Simulation summary

## methylated amorphous SiO2 (a model of SiOCH), with 2.8 Si-CH3 and 1.4 OH per nm², reaction Ru(tmm)(CO)3 → Ru(tmm)(CO)2* + CO (Ru(tmm)(CO)3 = tricarbonyl(trimethylenemethane)ruthenium) at a full inhibitor layer of butyltrihydroxysilane (bound by Si(nBu)(OH)3 → SiC4H11O3* + H*; 2.8 per nm²), less one molecule per cell,, 1.45 nm² cell, gas at 10 Pa
transition-state theory on optB88-vdW//r²SCAN+rVV10 results
remark: not checked against measurements; from a constrained structure, not a true saddle; one patch of a glass that a learned potential made; the slab may have a lower form; with estimated vibrations
log10 of the net turnover frequency in s⁻¹ at 150 °C, neglecting competing reactions: -13.2
log10 of the net turnover frequency in s⁻¹ at 250 °C, neglecting competing reactions: -10.8
log10 of the net turnover frequency in s⁻¹ at 350 °C, neglecting competing reactions: -9.1